interstitial molecular O2 in amorphous In-Ga-Zn-O with In:Ga:Zn of 4:1:1, charge -1, as a superoxide ion, with O bonded to In at 2.48 Å, and O bonded to In at 2.20 Å, In at 2.55 Å
functional: r²SCAN
remark: a learned potential made the glass
O–O bond distance: 1.332 Å
maximum harmonic wavenumber ν̃_max of the defect atoms, host held fixed: 1136 cm⁻¹
mean atoms-in-molecules (AIM) charge of that oxygen: -0.42 e

Gd-doped wurtzite Al0.75Sc0.25N with Gd on 2.08% of cation sites, stress-free, one quasi-random Al35Sc12GdN48 cell, single domain
functional: GGA-PBEsol
remark: the same calculation in r2SCAN+rVV10 missed its lab check
piezoelectric strain coefficient d33: 18.3 pm/V
piezoelectric strain coefficient d31: -6.8 pm/V
piezoelectric strain coefficient d15: -3.3 pm/V
d33,f (clamped film, along c): 10.47 pm/V

wurtzite Al0.75Sc0.25N with Ge on 6.25% of the cation sites and compensating vacancies on 2.08% of the cation sites, stress-free, one quasi-random Al32Sc12Ge3N48 cell, single domain
functional: r²SCAN
remark: not checked against measurements
piezoelectric tensor element e33: 2.08 C/m2
piezoelectric tensor element e31: -0.55 C/m2
piezoelectric tensor element e15: -0.27 C/m2
e31,f: -1.52 C/m2

Ir(111)-(2×2) with 0.25 ML of O in fcc sites, C atom (in C9H15Pt; bonded to H, 2 C and Pt, and to Ir of the surface) of the adsorbed product of the step Pt(MeCp)Me3 → C9H15Pt* + H* (Pt(MeCp)Me3 dissociates at a C-H bond of the ring's methyl), coverage 0.98 per nm²
functional: PBEsol ΔSCF on r2SCAN+rVV10 geometries
remark: not checked against measurements; the product may have lower forms
core-level C 1s binding-energy shift (relative to C bonded to H, 2 C and Pt in gaseous Pt(MeCp)Me3, 1.43, 1.43 and 2.33 Å from its heavy neighbours, after adding the adsorbate-free surface's work function): 0.08 eV

CN adsorbed on Pt(111)
functional: optB88-vdW//rev-vdW-DF2
remark: the same calculation in rev-vdW-DF2 missed its lab check
formation energy relative to CH4(g), NH3(g) and H2(g): 2.63 eV

alpha-quartz silica, Si self-interstitial (Si_i), net spin 1 μB at charge +3 and 0 μB at charge +2
functional: HISS
remark: one charge is never the lowest (negative U); an unsure charge correction; this method missed its lab check
(3+/2+) charge transition level above the VBM: 2.12 eV
(3+/2+) charge transition level below the CBM: 6.85 eV

Ge (Fd-3m) doped with 1.85 at.% substitutional N (8.1×10²⁰ cm⁻³), periodic array of neutral dopants, at the undoped r2SCAN lattice, no spin-orbit coupling, conduction band edge taken at L
functional: r²SCAN
remark: not checked against measurements; its carriers are neither clearly free nor bound
energy separation of the Γ valley from the lowest conduction band minimum in the undoped crystal: -0.061 eV
energy of the Δ valley (0.81 of the way from Γ to X) above the conduction band minimum in the undoped host: 0.346 eV

4H-silicon carbide in P63mc, C self-interstitial (C_i), 4H polytype, charge -2, C1 symmetry, atom: the defect's C, with 1 C and 3 Si as neighbours
functional: r²SCAN
Einstein frequency along the stiffest axis (all other atoms fixed): 1156 cm⁻¹
Einstein-oscillator wavenumber ν̃_E for one atom vibrating along its second-stiffest axis in an otherwise rigid lattice: 792 cm⁻¹
Einstein-oscillator wavenumber ν̃_E for one atom vibrating along its axis of smallest force constant in an otherwise rigid lattice: 413 cm⁻¹